r²SCAN+rVV10 gives the reaction PH2C(CH3)3(g) → PHC(CH3)3* + H* (dissociative adsorption) at the two atoms of one dimer (bare As and bare As) on clean GaAs(001)-β2(2×4) (top-layer dimer, 2.55 nm² cell) a ZPE(TS) − ZPE(separated reactants) of -0.03 eV and a difference in zero-point energy between the product and the separated reactants (product minus reactants) of -0.01 eV.
DD-r²SCAN predicts that C on Si's site next to Cl on C's site in 4H-SiC (space group P63mc) (on the hexagonal site of C and the quasi-cubic site of Si, net spin 0 μB at charge +1 and 1 μB at charge 0) (remark: such barriers missed their lab check, and real ones can be far lower) has an Eb (Marcus), electron capture, q = +1 of 0.00 eV and a Marcus barrier for valence-band hole capture by the 0 charge state of 1.41 eV.
HSE06 on r²SCAN geometries gives an O atom (bonded to 1 Ga and 3 Zn at 2.03 to 2.12 Å) in amorphous GaZnO_x (Ga/Zn = 1/5) (defect-free, melt-quenched sample 6) (remark: such values missed their lab check; a learned potential made the glass) a ¹⁷O NMR quadrupolar coupling parameter C_Q of 3.19 MHz.
DFT (PBEsol) gives the band of the O-H stretch of hydrogen-bonded OH bonded to Si (the lower in wavenumber of 2 such; one mode per cell) at the reacting site before the step In-O-H* + HfCl4 → In-O-HfCl3* + HCl (earlier: InMe3 binds at O-H and loses Me as CH4, then H2O replaces the grafted group's Me with OH, releasing CH4 (twice)) on hydroxylated (101) face of α-cristobalite SiO2 with 4.9 OH nm⁻² present as single silanols (1.6 nm² per periodic cell) (remark: not checked against measurements; rough, from few k-points) an in-plane IR intensity per cell (x + y) of 2400 km/mol.
r2SCAN meta-GGA gives absorbed moisture (a single H2O, molecular or as two -OH groups) in amorphous indium-gallium-zinc oxide with a metal atom ratio of 1:4:1 (averaged over sites lining voids, EF at EC, relative to water in the gas phase) (remark: a learned potential made the glass; not checked against measurements, and a related check on crystals missed; without dispersion) an E^f(q = 0) for the 2 OH configuration of -0.78 eV and a ΔEf, charge 0, non-dissociated molecule of -0.50 eV.
DD-PBE0 on HSE06 geometries predicts that Pd replacing Al (Pd_Al) in wurtzite aluminum nitride (space group P63mc) (charge -1, spin 1, about Cs symmetry, nucleus: Al with 4 N at 1.85 to 1.91 Å, 3.09 Å from the atom with the most spin, mean of 2 alike) (remark: the isotropic part lacks core polarization) has a ²⁷Al isotropic hyperfine coupling constant of -3.50 MHz and a ²⁷Al anisotropic hyperfine constant b (A∥ = a + 2b) of 0.43 MHz.
r²SCAN ΔSCF on r²SCAN+rVV10 geometries gives a C atom (bonded to H, 2 C and O) of intact adsorbed iPrOH on clean Ta(110) (surface coverage 0.81 nm⁻²) (remark: at best metastable, as a reacted form is lower) a C 1s core-level binding energy (CLBE, Fermi-level reference, aligned to one measured peak) of 286.68 eV.
DLPNO-CCSD(T)/CBS//B3LYP-D4 plus ωB97M-V/SMD solvation gives the aqueous reaction in which H2O2 combined with HF oxidizes the silicon–silicon bond of SiH(SiH3)(OH)-SiH3 (a molecular model of silicon) (1 mol dm⁻³ preassociated etchant, 3 further water molecules treated explicitly, oxidation in one elementary step) (remark: this method missed its lab check; the change with temperature is unreliable) a log₁₀(k_TST/s⁻¹) per bond (80 °C, [preassociated etchant] = 1 M) of -3.2.
HSE06-D3(BJ)//r²SCAN+rVV10 with a ωB97M-V cluster correction predicts that the etch step (*Si)2(*SiCl)SiCl + CF3(g) → (*Si)2SiCl(CF3) + *SiCl• (CF3• breaking the Si-Si dimer bond) on Si(100)-(2×1), with one Cl on each dimer atom (1.18 nm² cell) (remark: r2SCAN+rVV10 missed its lab check on barriers; a lower path may exist; semilocal DFT tends to lower or remove radicals' barriers) has an energy barrier from the adsorbed reactants to the transition state of 0.93 eV, a transition-state energy relative to the separated reactants of 0.78 eV, a reverse activation energy of 1.14 eV and an overall energy barrier (largest rise from any state to a later one) of 0.93 eV.
DFT (PBEsol) gives a lone vanadium adatom on monolayer WSe2 (remark: the same calculation in r2SCAN+rVV10 missed its lab check on metal adatoms; a closer site of lower spin may have been missed) a ΔE_ads from the free atom (negative = exothermic) of -2.053 eV.
r2SCAN meta-GGA predicts that a near-interface Si dangling bond with two O and one Si back-bonds at SiO2 on Si(110) (1.4 Å into the amorphous SiO2 from interface 1, total charge 0, reaction: Si-Cl + H2O → Si-OH + HCl) (remark: one path at one site in one model; a higher saddle may be missing; only H's modes are counted, with one too many at the saddle; not checked against measurements) has a ZPE(TS) − ZPE(initial state), H isotope of 0.000 eV, a zero-point energy of the transition state minus that of the reactant state, with deuterium of 0.000 eV, a change in reverse barrier height due to zero-point energy, H case of 0.103 eV, a ΔZPE of the reverse barrier with deuterium of 0.073 eV, a zero-point vibrational energy (ZPVE) correction to the energy of reaction, with H of -0.103 eV and a ZPE correction to the reaction energy (D) of -0.073 eV.
HSE06 band edges on the r²SCAN+rVV10 line-up gives a shorted capacitor of monoclinic (P21/c) HfO2 (001) between O-ended RuO2(100) electrodes (8 cation planes thick, clamped to the polar phase's lattice, twofold axis a along the polar phase's long axis, rutile RuO2 strained to fit the film, single domain) (remark: this method missed its lab check; an electrode reconstructed; an interface reacted) a (φn,top + φn,bottom)/2 of 3.47 eV and a mean VBO of the two electrode interfaces (EF − EV) of 2.28 eV.